Pb4SnS4Se [Cm, #8]
functional: LDA
computed direct band gap: 0.250 eV

Ga5PSb4(100) surface [Imm2, #44], 4.2 Å film
functional: HLE17
computed direct band gap: 1.756 eV

MgCd4S3Te2(100) surface [I-4m2, #119], 4.3 Å film
functional: r²SCAN+D3(BJ)-ATM
computed direct band gap: 1.948 eV

Na2Tl3Br5, (100)-oriented slab, about 13 Å thick (on the ordered crystal's own axes)
functional: PBEsol
computed direct band gap: 2.794 eV

ScGeBiTe4 [R3m, #160]
functional: HSE06
computed direct band gap: 1.210 eV

MgPb2Sn2S5(11-20) surface [R3m, #160], 4.0 Å film
functional: HSE06
computed direct band gap: 2.558 eV

PbB2O3F2 [P31m, #157], ultrathin sheet, 1 layer
functional: HSEsol
computed direct band gap: 5.511 eV

ZnPSeS2 [C2/m], sheet, 1 layer
functional: mTASK
computed direct band gap: 3.536 eV

CuBiS2 [R-3m], (11-20) surface, 6.3 Å film
functional: HLE16
computed direct band gap: 1.010 eV
experimental value: bulk CuBiS2 (Pnma): band gap = 1.65 eV (approximate value)

Al4PAsSb2(010) surface [Cm, #8], 10.4 Å film
functional: HSE06
computed direct band gap: 1.448 eV

CsTlCu2Cl4(100) surface [I222, #23], 18.4 Å film
functional: LDA
computed direct band gap: 2.432 eV

La4N2O3 [C2/m], (010) surface, 3.7 Å film
functional: PBEsol
computed direct band gap: 1.411 eV

Pb3SeTe2(100) surface [Pmmn, #59], 4.5 Å film
functional: HSE03
computed direct band gap: 1.572 eV

MgCdTe2(110) surface [Pmn2_1, #31], 11.9 Å film
functional: HISS
computed direct band gap: 2.927 eV

In2STe2(100) surface [Imm2, #44], 8.7 Å film
functional: HSE12
computed direct band gap: 2.560 eV

Bi5SbS4Te5 [Cm, #8], ultrathin sheet, 1 layer
functional: HISS+SOC
computed direct band gap: 0.896 eV
hole effective mass (harmonic mean over directions): 0.837 m0